r2SCAN with HSE06 band edges gives Fe(Ga) in ordered In₀.₅Ga₀.₅N (I4̄2d) (at the chemical potentials of the host's decomposition phases) a defect formation energy at mid-gap of 0.47 eV. HSE gives the (101) surface of RbK2PdF5 (P4/mbm) (ending in F over F, RbPd (out of RbPdF) and F, from the bulk band edges) an E_vac − E_VBM of 7.89 eV. r2SCAN+U predicts that the (101̄0) face of majindeite (Mg₂Mo₃O₈) (a half-occupied layer of O termination above O) has a change in distance of the outermost O atoms from the slab midplane on relaxation of 0.36 Å. r2SCAN+rVV10 with HSE06 band edges gives N(Se) in Sr₂GaAlSe₅ (Cmc2₁) (Wyckoff position 4a (0, 0.31, 0.29)) a number of singly occupied orbitals in the +2 charge state of 1, a number of singly occupied orbitals in the +1 charge state of 0.00, a number of singly occupied orbitals in the 0 charge state of 1 and a number of singly occupied orbitals in the -1 charge state of 0.00. HSE predicts that the (Ga(Al) + Ca(Al)) complex in α-Al₂O₃ (R3̄c) (remark: some electrons of Ca_Al–Ga_Al(-3) may be the host's own) has an ε(-3/-1) − E_v of 7.79 eV and an E_c − ε(-3/-1) of 0.32 eV. r²SCAN gives a neutral S vacancy in CaY2S4 (Pnma) (site 4c at 0.03 0.25 0.88, S-rich) an E_form of 4.59 eV. r²SCAN gives neutral V(O) in cubic antiperovskite Ca₃GeO (O-rich) an E_form of 7.38 eV. r²SCAN predicts that skutterudite YRu₄P₁₂(211) (P termination above YRu₂) has an E_vac − E_F of 4.16 eV. r²SCAN gives Pd₂MnSn(111) (Fm3̄m) (Pd termination above Sn) an E_vac − E_F of 4.33 eV. r²SCAN predicts that a random substitutional alloy of Mg₀.₄₉₂Ca₀.₅₀₈S (Fm3̄m) has a V/N of 20.4 Å³ per atom. HSE predicts that Na₂Gd₂Ti₃O₁₀(001) (I4/mmm) (Na termination above O, from the bulk band edges) has an electron affinity of 2.07 eV. r2SCAN with HSE06 band edges gives V(As) in ordered In₀.₂₅Al₀.₇₅As (P4̄3m) (at the defect's most favorable μ limit) a formation energy E_f of the defect with charge -3 for a Fermi level at the top of the valence band of 8.12 eV. r2SCAN with HSE06 band edges gives V(Ag) in Ba₂LaAg₅S₆ (C2/m) (4i site, fractional coordinates 0.36, 0, 0.04, growth regime where this defect forms most readily) a formation energy E_f of the defect with charge 0 for a Fermi level at the top of the valence band of 1.19 eV and a formation energy E_f of the defect with charge -1 for a Fermi level at the top of the valence band of 1.25 eV. r2SCAN+rVV10 gives the (10-11) surface of Ba2NCl (R-3m) (ending in half a plane of Cl over Ba) a γ_surf of 0.55 J/m^2. r2SCAN+rVV10 with HSE06 band edges predicts that interstitial H in skippenite (Bi2TeSe2) (R-3m) has an ε(-1/+1) − E_v of 0.95 eV and an E_c − ε(-1/+1) of 0.24 eV. DD-RSH-CAM predicts that Hᵢ in ordered BaSe₀.₂₅S₀.₇₅ (Cmmm) has an ε(-1/+1) − E_v of 2.57 eV and an E_c − ε(-1/+1) of 1.14 eV.